DFT results

compound & case & theory & C$_Q$(²⁵Mg) [MHz] & asymmetry parameter η & N↑ − N↓ in the atom's Voronoi cell [electrons] & spin-up minus spin-down s occupation in the atom's PAW sphere [electrons] & integrated p spin density inside the atomic PAW sphere [electrons] \\
\hline
MgO (magnesium oxide) & N$_\text{O}$–N$_\text{O}$ complex, charge -1, spin 1/2, about D2h symmetry, nucleus: Mg with 1 N at 2.09 Å and 5 O at 2.12 to 2.14 Å, 2.09 Å from the atom with the most spin, mean of 4 alike & HSE & -7.36 & 0.15 & -0.002 & -0.001 & -0.001 \\